Crystal; Space group; Theory; Conduction-band effective mass [m₀]; experiment
C15H12N2O4S; P-1; r2SCAN+rVV10; 17.00; -
La2YScSe6 (lanthanum yttrium scandium selenide); P21/c; r2SCAN+rVV10; 1.70; -
Li3Ni2Co2O8 (lithium nickel cobalt oxide); P-1; r2SCAN+U; 5.00; -
La3BiTe3 (lanthanum bismuth telluride); R-3; r2SCAN+rVV10; 0.54; -
TiO2; Pnma; DFT (r2SCAN); 4.20; TiO2 (anatase, I41/amd): electron mass 1 m_e (approximate)
NaLi2AcBi2; P-3m1; r2SCAN+rVV10; 0.45; -
FLuS; R-3m; DFT (r2SCAN); 0.57; -
BrF2GeK; P21/m; r2SCAN+rVV10; 0.95; -